{"formula": "O(2×1)/Mo(110) with threefold-hollow adsorption at θ_O = 0.5", "case": "C atom (bonded to 3 H and C) of intact adsorbed BuNH2, coverage = 0.89/nm2", "xc": "r2SCAN+rVV10", "distance from C to its nearest bonded H neighbour [Å]": 1.09, "longest C-H bond distance [Å]": 1.10, "r(C-C) [Å]": 1.52, "height above the topmost non-hydrogen atom of the adsorbate-free surface [Å]": 2.8}
{"formula": "hydroxylated monoclinic HfO2 (001) facet with 7.6 μ-OH groups per nm²", "case": "C atom (in C8H25HfN4; bonded to 3 H and N; C-N 1.47 Å; one of 2 alike) of reacted Hf(NMe2)4 (turned into C8H25HfN4 (with H from the slab, on Hf and O)), coverage = 0.95/nm2", "xc": "r2SCAN+rVV10", "remark": "other products may be lower", "distance from C to its nearest bonded H neighbour [Å]": 1.08, "longest C-H bond distance [Å]": 1.10, "height above the topmost non-hydrogen atom of the adsorbate-free surface [Å]": 1.5}
{"formula": "TMS-functionalized α-cristobalite SiO2(101) with 2.4 O-TMS and 2.4 OH per nm²", "case": "C atom (bonded to 3 H and Al; one of 2 alike) of intact adsorbed AlMe2Cl, coverage = 0.61/nm2", "xc": "r2SCAN+rVV10", "remark": "one of several forms of this termination", "distance from C to its nearest bonded H neighbour [Å]": 1.09, "longest C-H bond distance [Å]": 1.10, "C–Al bond length [Å]": 1.96, "height above the topmost non-hydrogen atom of the adsorbate-free surface [Å]": -0.6}
{"formula": "bare Ru(0001) surface", "case": "C atom (bonded to 3 H and N; one of 8 alike) of intact adsorbed Ta(NMe2)5, coverage = 0.99/nm2", "xc": "r2SCAN+rVV10", "remark": "at best metastable, as a reacted form is lower", "distance from C to its nearest bonded H neighbour [Å]": 1.08, "longest C-H bond distance [Å]": 1.10, "C–N bond length [Å]": 1.48, "height above the topmost non-hydrogen atom of the adsorbate-free surface [Å]": 3.3}
{"formula": "hydroxyl-terminated α-Al2O3(0001) at a bridging OH coverage of 15.3 nm⁻²", "case": "C atom (bonded to 3 H and O; one of 4 alike) of intact adsorbed Hf(OMe)4, coverage = 0.73/nm2", "xc": "r2SCAN+rVV10", "distance from C to its nearest bonded H neighbour [Å]": 1.09, "longest C-H bond distance [Å]": 1.10, "C–O bond length [Å]": 1.41, "height above the topmost non-hydrogen atom of the adsorbate-free surface [Å]": 3.4}